At the HISS level, MgPbSn4Se6 in P2/m (+2.4% shear strain between [001] and [010]) shows a total energy per atom referenced to zero strain of 2.124 meV per atom and a shear component of the stress tensor of 1.039 GPa.
According to PET-OMat-S (machine-learned potential), Ga3Al3P2Sb4 in No. 156 (+0.75% [11-20] uniaxial strain) has a total energy per atom referenced to zero strain of 0.311 meV per atom and a uniaxial normal stress (compression negative) of 0.536 GPa.
At the r²SCAN level, cuprite Cu2O (under biaxial strain of -1.5% in the (111) plane) shows a total energy per atom referenced to zero strain of 0.633 meV per atom and a mean in-plane normal stress in the tension-positive convention of -0.461 GPa.
At the OFR2 level, GaAlSSe2 in Cc (-1.5% biaxial strain in the (001) plane) shows a total energy per atom referenced to zero strain of 4.006 meV per atom and a mean in-plane normal stress in the tension-positive convention of -1.484 GPa.
At the GGA-PBEsol level, GaAl2P2Sb in No. 119 (-1.2% [001] uniaxial strain) shows a total energy per atom referenced to zero strain of 0.806 meV per atom and a uniaxial normal stress (compression negative) of -0.873 GPa.
At the r2SCAN+D3(BJ) level, Ba4O3 in P-43m (+3.6% biaxial strain in the (111) plane) shows a total energy per atom referenced to zero strain of 12.25 meV per atom and a mean in-plane normal stress in the tension-positive convention of 1.681 GPa.
According to BEEF-vdW, ordered HgS0.25Se0.25Te0.5 in No. 121 (+2.4% [110] uniaxial strain, lateral dimensions fixed) has a total energy per atom referenced to zero strain of 3.075 meV per atom and a uniaxial normal stress (compression negative) of 1.210 GPa.
According to GGA-PBEsol, monoclinic AlNbO4 in C2/m (+1.5% uniaxial strain along [010]) has a total energy per atom referenced to zero strain of 2.218 meV per atom and a uniaxial normal stress (compression negative) of 4.010 GPa.